With r2SCAN, we obtain for orthorhombic MgZnSSe [Pmm2, No. 25] (+1% (001) biaxial strain) a longest center-to-vertex distance in the Zn coordination polyhedron of 2.460 Å and a strain along the (001) plane normal of -1.309 %.
With r2SCAN, we obtain for orthorhombic Mg2Zn2S3Te [Amm2, No. 38] a longest center-to-vertex distance in the Zn coordination polyhedron of 2.587 Å.
Calculations on orthorhombic Y2NiZnSi2 [Pmm2, No. 25] (at p = 7.5 GPa) with r2SCAN yield a longest center-to-vertex distance in the Zn coordination polyhedron of 2.335 Å and a ΔV/V of -6.554 %.
Calculations on monoclinic ZnAsS3 [C2/m, No. 12] (+1% (001) biaxial strain) with HSE06+D3 yield a longest center-to-vertex distance in the Zn coordination polyhedron of 2.596 Å and a strain along the (001) plane normal of -0.411 %.